DFT results

formula, symmetry, case, theory, remark, result
Si, -, "Fe interstitial, charge +1, spin 3/2, about C3v symmetry, nucleus: Si with 4 Si at 2.33 to 2.39 Å and 1 Fe at 2.47 Å, 2.47 Å from the atom with the most spin", r²SCAN on HSE06 geometries, -, net spin on the atom (in its Voronoi cell) 0.027 electrons
gaseous GaHEt⁺, -, "singlet, cation of: ethylhydridogallium", ωB97X-D3(BJ), -, Hirshfeld charge on the Ga atom 0.89 e; Hirshfeld charge on the lone H on the central Ga -0.01 e; Hirshfeld charge on the ethyl ligand 0.13 e
Ta3N5, Cmcm, interstitial Na, r²SCAN with HSE06 band edges + a hydrogenic model with r²SCAN's band mass, a lower state may be missing, transition level above valence band (+1/0) 2.27 eV; transition level below conduction band (+1/0) 0.00 eV
gas-phase ion-pair formation e⁻ + Ru(iPrCp) → Ru⁺ + iPrCp⁻ + e⁻, -, -, ωB97M-V//ωB97X-D3(BJ), not checked against measurements; an atom's spin-orbit lowering may be too small, thermochemical threshold energy at 0 K 8.47 eV
HBr on non-crystalline SiO₂ with 2.1 O–SiMe3 and 2.1 OH per nm², -, "coverage 0.69 per nm², intact", r²SCAN+rVV10, "one small patch, and a learned potential made the glass; the surface is metastable, as it has a lower form", deformation energy of the surface 0.05 eV; deformation energy of the adsorbate 0.01 eV; interaction energy of the deformed adsorbate and surface -0.45 eV; nonlocal dispersion term of the adsorption energy -0.16 eV; zero-point energy change on adsorption 0.04 eV; highest harmonic wavenumber of the adsorbate 2265 cm-1
gas-phase ion-pair formation e⁻ + GaMe(SH) → GaMe⁺ + SH⁻ + e⁻, -, -, CCSD(T)//ωB97X-D3(BJ), not checked against measurements, thermochemical threshold energy at 0 K 7.62 eV
dissociation of star-shaped C4* into CCC* and C* on Rh(111), -, star-C4: three bare carbon atoms around a fourth, harmonic transition-state theory on rev-vdW-DF2, this method missed its lab check on barriers, "log10 of the forward rate constant in s⁻¹ (200 °C) 6.8; log10 of the forward rate constant in s⁻¹ (300 °C) 8.0; log10 of the forward rate constant in s⁻¹ (400 °C) 8.8; log10 of the backward rate constant in s⁻¹ (300 °C, per site at unit coverages) 1.4"
gas-phase DI channel e⁻ + CoOI → 2e⁻ + CoI⁺ + O, -, -, r²SCAN-D4//ωB97X-D3(BJ), not checked against measurements; an electronic state is unsure, thermochemical threshold energy at 0 K 12.83 eV